DFT results

| formula | space group | functional | result |
|---|---|---|---|
| Y2TaRu3 | #65 | r2SCAN | zz component of the Ta electric-field-gradient tensor in its principal axis system 1.33 ×10²¹ V/m²; EFG asymmetry (Ta) 0.14; Ta NQCC (absolute value) 102 MHz; Ta NQR frequency ν_NQR (highest line) 21.9 MHz |
| Ca3AgIn3Si2 | #189 | r2SCAN | zz component of the In electric-field-gradient tensor in its principal axis system -7.43 ×10²¹ V/m²; EFG asymmetry (In) 0.01; In NQCC (absolute value) 139 MHz; In NQR frequency ν_NQR (highest line) 23.1 MHz; zz component of the Si electric-field-gradient tensor in its principal axis system -4.78 ×10²¹ V/m²; EFG asymmetry (Si) 0.00 |
| BaAg2SiO4 | I-42m | r2SCAN | zz component of the Ag electric-field-gradient tensor in its principal axis system 13.7 ×10²¹ V/m²; EFG asymmetry (Ag) 0.00; zz component of the Ba electric-field-gradient tensor in its principal axis system -9.16 ×10²¹ V/m²; EFG asymmetry (Ba) 0.00; Ba NQCC (absolute value) 52.3 MHz; Ba NQR frequency ν_NQR (highest line) 26.1 MHz |
| Li2SrPbBr6 | #146 | r2SCAN+rVV10 | zz component of the Sr electric-field-gradient tensor in its principal axis system 2.32 ×10²¹ V/m²; EFG asymmetry (Sr) 0.00; Sr NQCC (absolute value) 17.1 MHz; Sr NQR frequency ν_NQR (highest line) 2.86 MHz; zz component of the Pb electric-field-gradient tensor in its principal axis system 3.70 ×10²¹ V/m²; EFG asymmetry (Pb) 0.00 |
| Ba2SrIn | #123 | r2SCAN | zz component of the Ba electric-field-gradient tensor in its principal axis system 2.10 ×10²¹ V/m²; EFG asymmetry (Ba) 0.00; Ba NQCC (absolute value) 12.0 MHz; Ba NQR frequency ν_NQR (highest line) 6.00 MHz; zz component of the Sr electric-field-gradient tensor in its principal axis system 2.03 ×10²¹ V/m²; EFG asymmetry (Sr) 0.00 |
| BiMnSe2I | #12 | r2SCAN+rVV10 | zz component of the Bi electric-field-gradient tensor in its principal axis system -28.6 ×10²¹ V/m²; EFG asymmetry (Bi) 0.14; Bi NQCC (absolute value) 291 MHz; Bi NQR frequency ν_NQR (highest line) 48.5 MHz; zz component of the I electric-field-gradient tensor in its principal axis system -17.8 ×10²¹ V/m²; EFG asymmetry (I) 0.00 |
| La8Fe2Co | P-1 | r2SCAN | zz component of the Fe electric-field-gradient tensor in its principal axis system -10.4 ×10²¹ V/m²; EFG asymmetry (Fe) 0.44; zz component of the Co electric-field-gradient tensor in its principal axis system 11.1 ×10²¹ V/m²; EFG asymmetry (Co) 0.24; Co NQCC (absolute value) 113 MHz; Co NQR frequency ν_NQR (highest line) 24.0 MHz |
| Ta5Rh | #65 | r2SCAN | zz component of the Rh electric-field-gradient tensor in its principal axis system 9.18 ×10²¹ V/m²; EFG asymmetry (Rh) 0.24 |